BaIn2H2 (P-3m1) was studied in GGA-PBEsol, where its density of states within about 0.2 eV of the Fermi energy equals 0.050 states/eV per atom, its G_Hill equals 32.21 GPa, its modulus of elasticity (Hill average) equals 75.32 GPa, its c11 equals 105.9 GPa, its c12 equals 26.99 GPa and its c13 equals 17.04 GPa.